DFT results

With r2SCAN, we obtain for hexagonal GaIrZn2 [P63/mmc, no. 194] an atomic volume of 15 Å^3/atom. Calculations on orthorhombic IrLaSr2 [Amm2, no. 38] with r2SCAN+rVV10 yield an enthalpy of formation of -0.3 eV per atom. With r2SCAN+U, we obtain for triclinic FeGa3La4O12 [P-1, no. 2] a Pugh ratio (K/G) of 2.55, a vl of 6.31 km/s, a shear-wave speed cs of 3.20 km/s, an average sound velocity of 3.59 km/s, a Debye temperature of 468 K and a lower limit of lattice thermal conductivity of 1.4 W/(m K). Calculations on monoclinic K2Se6U2V [C2/m, no. 12] with r2SCAN+rVV10 yield a CBM effective mass of 2.20 m0. Calculations on Zr5Sn3 [P63/mcm] with r2SCAN (remark: metallic, and in good metals electrons carry most of the heat) yield a Pugh ratio (K/G) of 1.89, a vl of 5.05 km/s, a shear-wave speed cs of 2.81 km/s, an average sound velocity of 3.13 km/s, a Debye temperature of 329 K and a lower limit of lattice thermal conductivity of 0.74 W/(m K). Calculations on Fe5CoRh2 [I4/mmm] with r2SCAN yield a μ_0M_s of 2.18 T and a spin polarization P at the Fermi energy of 1 %. Calculations on trigonal Cl6PuRbSc [P-31c, no. 163] with r2SCAN+rVV10 yield a CBM effective mass of 22.00 m0. With r2SCAN, we obtain for tetragonal Al3Au4GaSr2 [P-4m2, no. 115] a strontium 4d density of states at the Fermi energy per eV per strontium atom of 0.57, a gold 5d density of states at the Fermi energy per eV per gold atom of 0.095, a gallium 4s density of states at the Fermi energy per eV per gallium atom of 0.036, a gallium 4p density of states at the Fermi energy per eV per gallium atom of 0.53 and an aluminum 3p density of states at the Fermi energy per eV per aluminum atom of 0.56.